Crystal  Symmetry  System  Functional  Result  expt.
Ag2Bi  Fd-3m  -  r2SCAN  plasma energy 5.43 eV; √⟨v_F²⟩ 9.09 ×10⁵ m/s; product of resistivity and mean free path 16.0 ×10⁻¹⁶ Ω m²  -
YRh5Sn2  Immm, #71  -  r2SCAN  incompressibility K 146 GPa  -
ScPtSi2  Cmcm, #63  -  r2SCAN  DOS at the Fermi level 0.35 per eV per atom  -
Sr3Pd3Ga  C2/m, #12  -  r2SCAN  formation energy from the elements -0.65 eV/atom  -
Mn2Ni9Zn  P4/mmm, #123  -  r2SCAN  imaginary part of the interband dielectric function at 3 eV 15; imaginary part of the interband dielectric function at 5 eV 6.5  -
SbAs2P  Pm, #6  121Sb Mössbauer parameters  r²SCAN+rVV10  Sb Mössbauer shift δ (w.r.t. InSb) -3.32 mm/s; eQV_zz(Sb) 7.07 mm/s; zz component of the Sb electric-field-gradient tensor in its principal axis system -16.1 ×10²¹ V/m²; EFG asymmetry (Sb) 0.25  -
RbCaGeBr5  C2/c  -  r²SCAN+rVV10  zz component of the Rb electric-field-gradient tensor in its principal axis system 3.05 ×10²¹ V/m²; EFG asymmetry (Rb) 0.26; magnitude of the Rb quadrupole coupling constant 9.85 MHz; highest ν_NQR(Rb) 4.98 MHz; zz component of the Ca electric-field-gradient tensor in its principal axis system 2.08 ×10²¹ V/m²; EFG asymmetry (Ca) 0.30  -
BiZnInS4  Imma, #74  -  r2SCAN  average volume of bismuth atoms by Bader partitioning 20.8 Å3; average volume of zinc atoms by Bader partitioning 14.5 Å3; average volume of indium atoms by Bader partitioning 15.4 Å3; average volume of sulfur atoms by Bader partitioning 28.1 Å3  -
In2Te3  C2/m, #12  -  r²SCAN+rVV10  formation energy from the elements -0.33 eV/atom  In2Te3 (F-43m): formation enthalpy = -47.4 kcal/mol (298 K, combustion calorimetry)
V12MnGa3  Pmmm, #47  -  r2SCAN  DOS at the Fermi level 0.88 per eV per atom  -
CaPd(BO3)2  R-3, #148  -  r²SCAN shifted to the HSE06 gap  photon energy at which the direct absorption coefficient reaches 1 μm⁻¹ 3.55 eV; calculated excess of the optical onset over the energy gap 0.12 eV; photon energy at which the direct absorption coefficient reaches 10 μm⁻¹ 3.61 eV; α at 589 nm (direct transitions only) 0.00 per μm; ideal solar cell efficiency η (thickness L = 0.5 μm, direct absorption) 1.0 %  -
La5BiAs4  I4/mmm, #139  -  r²SCAN+rVV10  N(EF) with SOC 0.09 per eV per atom  -